Calculated properties

TiHf3C4 in I4/mmm was studied in PET-OMat-S (machine-learned potential), where its elastic constant C44 equals 148.4 GPa, its Poisson's ratio (Hill average) equals 0.217, its longitudinal speed of sound in a polycrystal equals 6.406 km/s, its transverse speed of sound in a polycrystal equals 3.851 km/s and its elastic Debye temperature equals 553.9 K.
TiAl3-type InPd3 in I4/mmm (+1.5% [110] uniaxial strain) was studied in PET-OMat-S (machine-learned potential), where its volume equals 16.5 Å³/atom.
GaLuTe3 in Cmc2_1 was studied in DD-PBE0, where its calculated band gap equals 0.98 eV.
ZnBaS2 in R-3m was studied in DFT-r2SCAN, where its calculated band gap equals 3.14 eV.
Within DFT-r2SCAN, WLaN3 in P2_1/m (keeping the YWN3 lattice) (remark: without LO-TO splitting) is found to have a highest zone-center phonon frequency of 1001 cm-1.
Within mBEEF, Cd2Si2PSbAs2 in C2 (-1% [010] uniaxial strain) is found to have an energy relative to the unstrained cell of 0.590 meV/atom and a uniaxial stress, positive in tension of -0.690 GPa.
PbSn2S3 in P-3m1 was studied in DFT (LDA), where its volume equals 23.7 Å³/atom.
Within DFT-PBEsol, AlIn3AsBi3 in Pmm2 is found to have a formation energy of 0.01 eV/atom.
SnPtY in P6_3mc was studied in DFT-PBEsol, where its lowest optical phonon at the zone centre (negative if imaginary) equals 56.07 cm⁻¹.
Within AM05, NaB2NbO6 in R-3 (remark: doubtful) is found to have a hole mass (harmonic mean over directions) of 1.875 m_e.
Within evGW@r2SCAN, zinc-blende CdS in F-43m is found to have a calculated band gap of 2.49 eV. Experimentally, it has a band gap of 2.4 eV (sphalerite).
SnCdZnMgSe4 in I-4 was studied in DFT (LDA) (remark: doubtful: the cell is unstable against strain in DFT), where its elastic constant C11 equals 59.96 GPa, its elastic constant C12 equals 46.82 GPa, its elastic constant C13 equals 48.46 GPa, its elastic constant C33 equals 62.19 GPa and its elastic constant C44 equals -21.14 GPa.
Hg3Se2Te in P3m1 was studied in Stillinger-Weber (force field) (remark: without LO-TO splitting), where its highest zone-center phonon frequency equals 210 cm-1.
Within DFT-HSE06, Ga3GdO6 in R3 (-1.2% [0001] uniaxial strain) is found to have a volume of 10.6 Å³/atom.
Within PBEsol+D4, RbIBr2 in R-3m is found to have a static dielectric constant of 10.9.
Within PBEsol+D3(BJ), GaCuNa2F6 in C2/m is found to have a formation energy of -2.34 eV/atom.
MgCd2S3 in Cmc21 was studied in DFT-HSE06, where its calculated band gap equals 2.97 eV.
Within DFT-PBEsol, Sc3Na2CsSe6 in Cm (remark: doubtful) is found to have a hole mass (harmonic mean over directions) of 0.438 m_e.
Within Stillinger-Weber (force field), CdHg4SeTe4 in R3m (+1.5% biaxial strain in the (11-20) plane) is found to have a volume of 33.1 Å³/atom.
Within SevenNet-l3i5 (machine-learned potential), ZnNiLa2 in Amm2 (remark: doubtful: it relaxed to a cell whose proportions differ from the given one's by over 8%; without LO-TO splitting) is found to have a highest zone-center phonon frequency of 146 cm-1.
Within DFT-r2SCAN, Al4InN5 in R-3m is found to have a volume of 9.1 Å³/atom.
Zr2AgAl in Pmm2 was studied in DFT (LDA), where its density of states within about 0.2 eV of the Fermi level equals 0.730 states/eV per atom and its mean Fermi velocity equals 3.096 10⁵ m/s.
Cu2ThSr2S5 in C2/m was studied in MACE-MPA-0 (machine-learned potential), where its bulk modulus equals 44 GPa.
B2NP in P-4m2 was studied in GFN1-xTB (tight binding), where its mean electron effective mass equals 0.98 m_e.